Simulation summary

PtIrNi2Al4 (Pmm2); DFT-r2SCAN; phonon-limited resistivity at 300 K 11.5 μΩ cm
TiMo2 (Cmmm); DFT-r2SCAN; phonon-limited resistivity at 300 K 18.8 μΩ cm
NbTaW4 (Cmmm); DFT-r2SCAN; phonon-limited resistivity at 300 K 4.1 μΩ cm
Pd2Ge (I4/mmm); DFT-PBEsol; phonon-limited resistivity at 300 K 6.9 μΩ cm
NiCo2SiGe (P-6m2), at 12 GPa; DFT-r2SCAN; phonon-limited resistivity at 300 K 14.5 μΩ cm
ZrTiAu (I4mm); DFT-r2SCAN; phonon-limited resistivity at 300 K 27.1 μΩ cm
LiYAl4 (P-3m1); DFT-PBEsol; phonon-limited resistivity at 300 K 34.6 μΩ cm
BaCu2B2 (I4/mmm); DFT-PBEsol; phonon-limited resistivity at 300 K 16.2 μΩ cm
Sr2AgAl (Fm-3m), at the lattice parameters of Sr2AgZn; DFT-PBEsol; phonon-limited resistivity at 300 K 35.6 μΩ cm
ordered Ta0.5Nb1.5CN (P3m1); DFT-PBEsol; phonon-limited resistivity at 300 K 25.1 μΩ cm
hexagonal TaB2; DFT-r2SCAN (remark: doubtful: two programs disagree under PBEsol); phonon-limited resistivity at 300 K 11.9 μΩ cm; vs measured: resistivity 37 μΩ cm (hexagonal)
Mg6ZrSn (Amm2); DFT-PBEsol; phonon-limited resistivity at 300 K 21.5 μΩ cm
Sc2SbTe (P-6m2), at the lattice parameters of Sc2SbSe; DFT-r2SCAN; phonon-limited resistivity at 300 K 17.8 μΩ cm
MgZrAuAg (F-43m); DFT-PBEsol; phonon-limited resistivity at 300 K 25.0 μΩ cm
WMoRuPt (Pmmm); DFT-r2SCAN; phonon-limited resistivity at 300 K 12.3 μΩ cm
Ba2SrMg (P4/mmm); DFT-PBEsol; phonon-limited resistivity at 300 K 66.0 μΩ cm
Ag4CuAl5 (P-6m2); DFT-r2SCAN; phonon-limited resistivity at 300 K 9.3 μΩ cm
Zr3PtGa5 (P-62m); DFT-PBEsol; phonon-limited resistivity at 300 K 100.2 μΩ cm
YZrIn (I4mm); DFT-r2SCAN; phonon-limited resistivity at 300 K 44.8 μΩ cm
Cu7Ge (Fm-3m), sheared by +0.75% between the [110] and [001] axes; DFT-r2SCAN; phonon-limited resistivity at 300 K 6.3 μΩ cm
CaRhAl4Si2 (P4/mmm); DFT-r2SCAN; phonon-limited resistivity at 300 K 26.5 μΩ cm
Ta2NbN3 (P63/mmc); DFT-PBEsol; phonon-limited resistivity at 300 K 17.9 μΩ cm
TaWTi (Amm2), at the lattice parameters of TaWMo; DFT-PBEsol; phonon-limited resistivity at 300 K 22.8 μΩ cm
ZnGeAs2 (R3m), at the lattice parameters of ZnSnAs2; DFT-PBEsol (remark: doubtful); phonon-limited resistivity at 300 K 66.2 μΩ cm